Computed values

Calculations on the reaction H2* → 2 H* on Si-terminated C54-TiSi2(111) precovered with 10.3 Cl per nm² (in-plane cell area 1.36 nm²) with harmonic transition-state theory on RPBE//rev-vdW-DF2 (remark: the layer has a lower arrangement that the search missed; the barrier may be far too high, as the path may not begin at the reactant's lowest pose; the surface itself rearranges; counts from the reactant's rearranged layer; the top may be too high, as its layer is in a higher form than the reactant's; may include a further rebuilding of the surface) yield a log10(reaction probability per collision from the gas) at 300 °C, site blocking by the layer ignored of -7.9.
With harmonic transition-state theory on RPBE//rev-vdW-DF2, we obtain for the surface reaction Al(C2H5)3(a) → Al(C2H5)2(a) + C2H5(a) on Al-terminated Al3Ta(110) with Cl preadsorbed at 7.2 atoms nm⁻² (in-plane cell area 1.4 nm²) (remark: the barrier may be far too high, as the path may not begin at the reactant's lowest pose; the surface itself rearranges; counts from the reactant's rearranged layer; the top may be too high, as its layer is in a higher form than the reactant's; may include a further rebuilding of the surface; any barrier to entering the layer is left out; may be too fast, as any rise to the separated fragments isn't counted) a log10(reaction probability per collision from the gas) at 300 °C, site blocking by the layer ignored of -14.2.